Simulation summary

Q: What does DFT-LDA give for the (11-20) surface of CaCu2Si (R-3m) (6.1 Å film)?
A: The calculated band gap E_g is 0.00 eV.

Q: What does DFT-LDA give for a sheet of Sb2STe2 (R-3m) (1 layer)?
A: The calculated band gap E_g is 0.67 eV.

Task: estimate the vdW-DF-cx result for CSi7 (100) (C2/m) (thickness t = 11.2 Å).
Answer: calculated band gap E_g 0.00 eV

Q: What does WC give for LaPtGa2Ge (Fmm2)?
A: The calculated band gap E_g is 0.00 eV.